Compound; Symmetry; Functional; Mean atomic volume [Å³ per atom]
TiMnRh2; P4/mmm; DFT (r2SCAN); 14
Ca2MgCu; #63; DFT (r2SCAN); 27
PdCuAl2; #225; DFT (r2SCAN); 14
ordered Cs0.375Rb0.5Na0.125I; #166; r²SCAN+rVV10; 50